surface-chlorinated (-111)-oriented monoclinic HfO2 carrying 2.3 terminally bound and 6.9 bridge-bonded Cl per nm², aniline adsorbed, in-plane cell area 1.31 nm²
functional: r2SCAN+rVV10
remark: includes the strain of a crowded layer
adsorption-induced dipole moment per cell, positive if its positive end points away from the surface: 0.20 e Å
zero-point energy correction to the adsorption energy: 0.05 eV
molar entropy of adsorption (harmonic) at 250 °C and 1 bar: -172 J/(mol K)